Calculated properties

oxygen vacancy (V_O) in the vicinity of the Al2O3/GaN(0001) interface (2.7 Å into the amorphous Al2O3 from interface 1, the Ga face, (0001), of GaN against Al2O3, total charge 0, reaction: the O vacancy + H2 → 2 H on its cations) was studied in RPBE (remark: one path at one site in one model; the reactants have a lower arrangement; not checked against measurements), where its forward activation energy equals 0.07 eV and its reaction energy equals -1.78 eV.
Within r2SCAN, the coincidence interface of Al-terminated θ-CuAl2(001) with N-terminated WC-type TaN(0001) (3:15 heterointerface supercell, azimuthal angle 15°, misfit strain of 0.1% and -3.7% accommodated in TaN) (remark: not checked against measurements; an idealized interface; the partner is strained, as a thick film wouldn't be; a lower structure may exist) is found to have a W_sep for cleavage within the CuAl2, interfacial CuAl2 layer left on the interface of 2.54 J m-2.
Within r²SCAN+rVV10, As substituting for Si at the coincidence interface of C54 TiSi2(001) with two sheets of graphene (substituting for Si 1.7 Å from the interface plane, one solute atom per 0.59 nm², matched at 1:4 surface cells, rotated by 0.1°, graphene strained by -2.8% and -3.4%, with a the shortest axis and c the longest) (remark: not checked against measurements; an idealized interface, with no sites tried inside the graphene) is found to have a segregation energy from substitutional solution in the TiSi2 bulk (negative when the solute is bound) of -0.49 eV.
Within HSE06-D3(BJ)//r²SCAN+rVV10, the etch step *Zr + *OH + HCl(g) → *Zr-Cl + H2O(g) (HCl turning OH into H2O; once the site has reacted with 1 HCl) on ZrO2(-111) (monoclinic phase, bare surface) (1.33 nm² surface cell) (remark: not checked against measurements) is found to have an E_ads of the reactant prior to reaction (more negative = stronger binding) of -0.50 eV and an energy of reaction from the isolated reactants to the adsorbed products, without desorption of -1.01 eV.